Calculated properties

Calculations on C on N's site next to C on N's site in Si2N2O (Cmc21) (charge +1, spin 1/2, about C1 symmetry, nucleus: Si with 1 O at 1.59 Å, 1 N at 1.70 Å and 2 C at 1.82 to 1.84 Å, 1.82 Å from the atom with the most spin) with DD-PBE0 on HSE06 geometries (remark: this charge is never the stable one; the isotropic part lacks core polarization) yield an isotropic ²⁹Si hyperfine coupling a of 14.6 MHz and an axial ²⁹Si hyperfine coupling b (A∥ = a + 2b) of -1.53 MHz. Calculations on the third transition state (TS3) on the pathway in which OH⁻ attacks SiH(SiH₃)₂-GeH₃ (a cluster representing SiGe) in water and cleaves its Si–Ge bond (3 further explicit waters, etchant at 1 mol/L, associative path; at this point: H transfer) with ωB97M-V/SMD//B3LYP-D4 yield an intrinsic atomic orbital charge on the central Si of 0.68 e and an intrinsic atomic orbital charge on the leaving Ge of -0.10 e. With ωB97X-D3(BJ), we obtain for the transition state of the gas-phase silylation Ir(CH2CHCHCH2)Cp + SiH4 → Ir(CH2CHCHCH2)(SiH3) + CpH (elementary reaction 1 of 2 in the spin-singlet route) a magnitude of the imaginary frequency of 190 cm-1, a Ir-H distance (additional bond between the two reactants) of 2.08 Å, a Ir-H Mayer bond order (additional bond between the two reactants) of 0.14 and a total Hirshfeld charge on the first reactant's atoms of 0.02 e. With DFT-PBEsol, we obtain for wurtzite Al₀.₇₅Sc₀.₂₅N with 8.33% B on the cation sublattice ((0001)-oriented film at +3% biaxial strain, single Al₃₂Sc₁₂B₄N₄₈ special quasirandom structure) (remark: the same calculation in HSE06 missed its lab check) a calculated band gap (counting any defect levels) of 1.88 eV. With DFT-PBEsol, we obtain for perovskite-type PbTiO₃ ((001)-oriented film under -3% biaxial strain, space group P4mm, pseudocubic axes with a ≤ b, single domain, 0 K, constant strain) (remark: the same calculation in r2SCAN+rVV10 missed its lab check; functionals give different forms of the perovskite cell; the cell is polar, so this may be a frozen ferroelectric's response) a mean static permittivity of 69.5, a static permittivity normal to the film of 23.7, a static permittivity along a of 92.5, a static permittivity along b of 92.5 and a static permittivity along c of 23.7. Calculations on the reaction [C4H7O]* + Mo(CO)6 → [C4H7O]Mo(CO)5* + CO at a full inhibitor layer of butanal (bound by butanal → C4H7O* + ½ H2; 5.9 per nm²), less one molecule per cell, on bare Mo(110) (1.54 nm² cell) with r2SCAN+rVV10 (remark: not checked against measurements; a higher saddle may lie on the way; an unconfirmed saddle) yield a transition-state energy (relative to the separated reactants) of 2.35 eV and an activation barrier (from the adsorbed state) of 2.79 eV. With optB88-vdW//rev-vdW-DF2, we obtain for the reaction SiHCl2* → SiCl2* + H* on Rh(111) (remark: not checked against measurements) a reaction energy (each species adsorbed separately) of -0.70 eV. Calculations on an isolated pair of neutral H and Os atoms (lowest electronic state found, relative to the separate atoms) with scalar-relativistic Hartree-Fock (remark: not checked against measurements) yield an interaction energy (0.07 Å apart) of 8261.9 eV, an interaction energy (0.1 Å apart) of 4704.6 eV, an interaction energy (0.125 Å apart) of 3220.1 eV, an interaction energy (0.15 Å apart) of 2304.5 eV, an interaction energy (0.2 Å apart) of 1280.2 eV and an interaction energy (0.25 Å apart) of 778.2 eV.